Th2Pd2In (space group P4/mbm) | r²SCAN | density: 10.94 g/cm³ | decomposition energy (negative if stable): -52 meV atom⁻¹ | cohesive energy per atom: 5.34 eV atom⁻¹ | DOS at the Fermi level: 0.70 per eV per atom
CuNa2Sb (space group F-43m) | HSE06 with spin-orbit coupling | HSE06 band gap including spin-orbit coupling: 0.42 eV | spin-orbit split-off energy Δ_SO (HSE06): 0.585 eV | HSE06 spin splitting at the valence band maximum: 0.000 meV | conduction-band-edge spin splitting calculated with HSE06: 0.000 meV | Rashba spin-orbit coupling parameter at the bottom of the conduction band in HSE06: 0.00 eV Å | HSE06 VBM valley splitting: 0.000 meV
Zr6CoSn2 (space group P-62m) | r²SCAN | density: 7.27 g/cm³ | decomposition energy (negative if stable): 0 meV atom⁻¹ | cohesive energy per atom: 5.49 eV atom⁻¹ | DOS at the Fermi level: 0.92 per eV per atom
ZrRb2Br6 (space group I4/m) | r2SCAN+rVV10 | magnetization M: 0.00 μB/atom